Calculated properties

| Compound | Symmetry | System | Method | Remark | Result |
|---|---|---|---|---|---|
| thermal ALD of Mo on Mo(111) using MoF6 and SiH4 | - | doses: 10 Pa for 2 s then 100 Pa for 10 s, with 5 s purges | a mean-field microkinetic model on optB88-vdW//rev-vdW-DF2 (worse than guessing on published processes) | this model missed its lab check; some by-products' volatility is assumed; saturation is unsure, as dense layers rebuild the surface | low-temperature edge of the ALD window for temperatures scanned from 50 to 400 °C 300 °C; high-temperature end of the ALD window for a scan from 50 to 400 °C 400 °C |
| monoclinic HfO2 | P21/c | Sc on Hf's site next to interstitial Cu, net spin 1 μB at charge -1 and 0 μB at charge -2 | HISS | one charge is never the lowest (negative U); such barriers missed their lab check, and real ones can be far lower | classical activation energy for electron capture at charge -1, from the CC diagram 0.00 eV; nonradiative electron capture barrier in the Marcus approximation, charge state -1 before capture 0.00 eV |
| bare NiSi(010), in the setting Pnma, whose b is the shortest axis | - | recoil ejection of Si from the surface, kick 25° from the outward normal at a random open azimuth to the Si atom, which has 4 Si-Ni and 1 Si-Si bonds to the surface and lies 0.01 Å below the highest atom, 1.13 nm² cell at 0 K | r2SCAN molecular dynamics | not checked against measurements; a weaker kick sends it skimming sideways, and might free it in the end; from the kinematics of one elastic head-on hit from behind, so not a sputtering threshold | lowest helium-ion bombardment energy capable of producing the threshold recoil 19.9 eV; lowest neon-ion bombardment energy capable of producing the threshold recoil 8.93 eV; lowest argon-ion bombardment energy capable of producing the threshold recoil 8.96 eV; lowest krypton-ion bombardment energy capable of producing the threshold recoil 11.6 eV; lowest xenon-ion bombardment energy capable of producing the threshold recoil 15.0 eV; minimum incident electron energy to transfer the threshold recoil energy 101 keV |
| Be-Zr co-doped h-BN-like GaN (8.33% Be, 8.33% Zr of cation sites), constrained to be planar | - | stress-free, Ga40Be4Zr4N48 SQS supercell, one configuration | LDA | not checked against measurements | ΔE relative to wurtzite 358.3 meV per formula unit |
| orthorhombic antipolar Hf0.5Zr0.5O2 (space group No. 61, Pbca) containing zinc on 3.12% and tungsten on 3.12% of its cation sites | - | stress-free, Hf15Zr15ZnWO64 SQS supercell, one configuration | r2SCAN+rVV10 | not checked against measurements | energy relative to the polar orthorhombic Pca2_1 phase -15.9 meV per formula unit |
| alpha-Al2O3 | R-3c | interstitial Rh, charge +1, spin 1, about S6 symmetry, nucleus: Al with 6 O at 1.83 to 1.98 Å, 3.7 Å from the atom with the most spin, mean of 6 alike | PBEsol on HSE06 geometries | - | e²qQ/h of ²⁷Al -3.59 MHz; local spin population from Voronoi analysis 0.004 electrons |
| gaseous SiCl3(NMe2) | - | name: trichloro(dimethylamino)silane | binary-encounter-Bethe (BEB) theory on G0W0 levels//ωB97X-D3(BJ) | this method missed its lab check | maximum total ionisation cross section by electron impact 20.9 Å² |
| pristine Ti(0001) surface | - | reaction NH3 → NH2* + H* (dissociative adsorption), A = 1.19 nm² per surface cell | rev-vdW-DF2//r2SCAN+rVV10 | not checked against measurements; its electronic state is in doubt; r2SCAN+rVV10's magnetism here may be an artefact | adsorption energy prior to reaction, negative for binding -1.15 eV; reaction energy from separated reactants to product -2.49 eV; E_rxn at the most stable site found (product vs. separated reactants) -2.85 eV |
| rutile (titanium dioxide) | - | substitutional vanadium impurity at the titanium site, charge -1, spin 1, about D2h symmetry, nucleus: Ti with 6 O at 1.93 to 2.00 Å, 3.57 Å from the atom with the most spin, mean of 4 alike | DD-PBE0 on HSE06 geometries | hardly checked against measurements for such a metal | ⁴⁷Ti isotropic hyperfine coupling constant -0.42 MHz; ⁴⁷Ti anisotropic hyperfine coupling b (A∥ = a + 2b) -0.17 MHz |
| diamond cubic Si | Fd-3m | Zn on Si's site next to interstitial Cu, net spin 2 μB at charge +1 and 1 μB at charge 0 | HISS | the spin is unsure; such values missed their lab check | Eem^vert (e⁻ capture, initial q = +1) 1.11 eV; E_opt (vertical), electron photoionization to the conduction band from charge 0 1.39 eV; E_abs for hole photoemission to the valence band from q = +1 (vertical) 0.31 eV |
| Co(acac)3 adsorbed on Si-terminated CoSi2(111) precovered with 4.0 Si per nm² | - | 1.49 nm² cell, acac: acetylacetonate | rev-vdW-DF2 | this method missed its lab check on clean surfaces | energy of adsorption (negative = exothermic) -1.24 eV; shift in adsorption energy vs. the clean surface (positive if weaker) -0.31 eV |
| HfO2/SiO2 on Si(001) | - | O atom (bonded to 4 Hf at 2.06 to 2.56 Å; 1.1 Å from the defect's centre; 1.9 Å into the amorphous HfO2 from the SiO2/HfO2 interface nearest the channel's upper face) at an O vacancy (charge +2; 1.6 Å into the amorphous HfO2 from the SiO2/HfO2 interface nearest the channel's upper face) in a stack | r2SCAN ΔSCF on HSE06 geometries | atoms' shifts narrowly missed their lab check; one small model of the interface; includes a wider rearrangement of the stack; atoms move off their sites; the defect has rebonded away from its first site; a final state kept from drawing electrons into an empty level; includes this model's interface dipole | O 1s XPS chemical shift from the mean line inside the amorphous SiO2 on the top face of the channel in the defect-free stack -1.05 eV |
| the reactant complex of the gas-phase silylation MoF5 + SiH2Cl2 → Mo(SiHCl2)F4 + HF | - | doublet | PBE0-D3(BJ)//ωB97X-D3(BJ) | not checked against measurements | H_rel (298 K, separated reactants as zero) -27.8 kJ/mol |
| reactant complex of the gas-phase reaction MoO2(acac)2 + C6H5OH → MoO(OC6H5)(acac)2(OH) | - | singlet; second reactant: a molecular model of a phenolic hydroxyl; surface modeled: an oxidised carbon mask, or a resist; acac: acetylacetonate | PW6B95-D3(BJ)//ωB97X-D3(BJ) | not checked against measurements | H_rel (298 K, separated reactants as zero) -51.3 kJ/mol |
| zinc-blende InP | F-43m | Sn on In's site next to a vacancy of P, charge 0, atom: Sn with 3 P at 2.60 to 2.64 Å, part of the defect | PBEsol ΔSCF on r2SCAN geometries | such values missed their lab check, which had only other elements; one k-point can split like atoms by about 0.3 eV | Sn 3d core-level binding energy shift relative to substitutional Sn on the In site in charge state +1 -1.13 eV |
| reactant complex (RC) for PtCl2(CO)2 + (CH3)2NNH2 → Pt(CH3N(CH3)NH)Cl(CO)2 + HCl (protolysis, gas phase) | - | multiplicity = 1 | PBE0-D3(BJ)//ωB97X-D3(BJ) | not checked against measurements | H_rel (298 K, separated reactants as zero) -37.9 kJ/mol |
| 4H-SiC | P63mc | F on C's site next to Ti on Si's site, 4H polytype, charge -1, on the C site with 4 Si at 1.89 Å and the Si site with 4 C at 1.89 to 1.90 Å, atom: F with 1 Si at 1.60 Å and 1 Ti at 2.04 Å, part of the defect | r2SCAN ΔSCF | such values missed their lab check, which had only other elements | F 1s core-level binding energy shift relative to substitutional F on the C site in charge state +1 -1.54 eV; initial-state component of the F 1s XPS chemical shift, referenced to fluorine substituting for carbon in the +1 charge state -1.75 eV; final-state contribution to the F 1s core-level shift relative to F on the C site in charge state +1 0.21 eV |
| amorphous In-Ga-Zn oxide (In:Ga:Zn = 2:1:3) | - | O atom (bonded to 1 In and 3 Zn; to 2 In and 2 Zn without the defect; 3.72 Å from the defect) at an O vacancy (charge 0; the missing O was bonded to 3 In and 1 Zn; nearest metals In at 2.2 Å, In at 2.3 Å, Zn at 2.4 Å, Zn at 3.2 Å and Zn at 3.2 Å) | LAK on r2SCAN geometries | such values missed their lab check; a learned potential made the glass; it may ionize in a larger cell; includes a lasting rearrangement of the glass | ¹⁷O C_Q -1.88 MHz |
| α-In2Se3-type monolayer of Ga2SSe2 (Se-Ga-S-Ga-Se from the bottom) | - | in a form with sixfold metals and the middle anion centred (AbCaB), on its own relaxed lattice | r2SCAN | not checked against measurements | energy measured from that of the polar configuration 608.88 meV per 5-atom cell |
| non-crystalline In-Ga oxide of metal composition In:Ga = 1:2 | - | O atom (of a hydroxyl; neighbours Ga at 2.00 Å (which has 5 O), Ga at 2.14 Å (6 O), In at 2.32 Å (5 O); H at 0.987 Å; 0.99 Å from the defect) at interstitial H (charge -1; as a hydroxyl; nearest metals Ga at 2.5 Å, Ga at 2.5 Å, Ga at 2.5 Å, Ga at 2.6 Å and In at 2.8 Å) | HSE06 on r2SCAN geometries | such values missed their lab check; a learned potential made the glass; metals trap two of the electrons, and in HSE06 such forms are almost never as stable as charge +1; includes a lasting rearrangement of the glass | ¹⁷O C_Q -4.02 MHz; EFG asymmetry parameter η 0.56 |
| non-crystalline In-Zn oxide of metal composition In:Zn = 1:5 | - | O atom (bonded to 1 In and 3 Zn; 3.64 Å from the defect) at an O vacancy (charge +2; the missing O was bonded to 4 Zn; nearest metals Zn at 2.1 Å, Zn at 2.4 Å, Zn at 2.5 Å, Zn at 3.1 Å and Zn at 3.2 Å) | HSE06 on r2SCAN geometries | such values missed their lab check; a learned potential made the glass; includes a lasting rearrangement of the glass | ¹⁷O C_Q -2.64 MHz |
| HfO2/SiO2 on (001) Si0.75Ge0.25 coherently strained to silicon | - | Si atom (bonded to 1 O at 1.64 Å, 1 S at 2.03 Å and 2 Ge at 2.43 to 2.44 Å; bonded to the added S; at the Si0.75Ge0.25/SiO2 interface at the channel's lower face) at a Si dangling bond (backed by two Ge and one O) with added S (charge -1; 0.9 Å into the amorphous SiO2 from the Si0.75Ge0.25/SiO2 interface at the channel's lower face) in a stack | HSE06 ΔSCF | atoms' shifts narrowly missed their lab check; one small model of the interface; the alloy is an ordered stand-in; the frozen core made Si's shifts 12% too large in test molecules | XPS binding-energy shift of Si 2p from the same atom's defect-free value -0.35 eV |
| single hydrogen atom at an oxygen vacancy site in amorphous In-W-Zn oxide, cation ratio In:W:Zn = 3:1:2 | - | averaged over sites, EF = CBM, ½O2 and ½H2 references | DD-PBE0 | a learned potential made the glass; not checked against measurements; single trapped electrons weren't searched, and may be lower in hybrids | energy of formation for charge state +1 3.72 eV |
| amorphous 3:2:1 indium-gallium-zinc oxide | - | O atom (bonded to 3 In and 1 Ga; 3.60 Å from the defect) at interstitial H (charge -1; as H on metal; nearest metals Ga at 1.6 Å, Ga at 2.9 Å, In at 3.0 Å, Zn at 3.5 Å and Ga at 3.5 Å) | HSE06 on r2SCAN geometries | such values missed their lab check; a learned potential made the glass; usually not the lowest form at this charge | ¹⁷O C_Q -1.54 MHz |